Simulation summary

SnPbSeTe (space group P2_1/m), (100) biaxial strain, ε = -1.2% by LDA => theoretical bandgap 0.00 eV
MoSTe (space group R3m), +3.6% biaxial strain in the (0001) plane, other dimensions held by PBE+D3(BJ) => lowest Γ-point phonon frequency excluding acoustic modes (imaginary reported as negative) 158.1 cm-1
TeMoO6, two-dimensional crystal by PBEsol+SOC (remark: doubtful) => ionisation energy 8.01 eV
titanium aluminide (space group Pmmm), P4/mmm-ordered by PBE => mean atomic volume 16.2 Å³/atom
Bi2Te2Se, sheet, +2.4% biaxial strain in its plane by r2SCAN+D3(BJ) => strain energy 8.237 meV/atom, average in-plane stress (tensile positive) 1.822 N/m
Li2PbIn (space group P4/mmm), P4/mmm ordered phase, 67% dissimilar pairs by PET-MAD-S 1.6 (machine-learned potential) => mean atomic volume 20.9 Å³/atom
ZrCr2N3 (space group I4/mmm) by r2SCAN (remark: not the ground state) => near-Fermi-level density of states (DOS, window half-width ≈ 0.2 eV) 0.230 states/eV per atom, spin polarization near the Fermi level 8.43 %, maximum local spin moment 2.419 μB
MnFe2CoNi8 (space group P4/mmm) by PBEsol => net magnetization 1.28 μB per atom
ordered Ga0.5Al0.5P (space group F-43m) by PBEsol => energy relative to the ordered P-4m2 structure -0.782 meV/atom
CoRh (space group P-6m2) by PBE => near-Fermi-level density of states (DOS, window half-width ≈ 0.2 eV) 1.133 states/eV per atom, avg. Fermi velocity vF 3.521 10⁵ m/s, spin polarization near the Fermi level -21.34 %, maximum local spin moment 1.930 μB
LiTaO3 (space group R-3c), -2.25% uniaxial strain along [1-100] by PBEsol => theoretical direct band gap 3.322 eV; vs experiment: unstrained LiTaO3 (R3c): smallest direct gap 4.9 eV (298 K)
AuBSe2 (space group P3m1), (0001) biaxial strain, ε = -3% by PBE+D3(BJ) (remark: doubtful) => avg. Fermi velocity vF 9.909 10⁵ m/s